First-principles data

Formula & Case & Theory & Zero-point vibrational energy (ZPVE) correction to the coadsorption energy of the two unreacted molecules [eV] & ZPE contribution to the overall reaction energy (reactants and products both separated) [eV] \\
\hline
GaN(10-10) with each topmost Ga capped by one OH and each topmost N by one H & etch step *Ga + *OH + HF(g) + NH3(g) → *Ga-F + H2O(g) + NH3(g) (HF turning OH into H2O, with NH3 as the proton's relay), simulation cell of 0.99 nm² & r²SCAN+rVV10 & 0.17 & 0.00 \\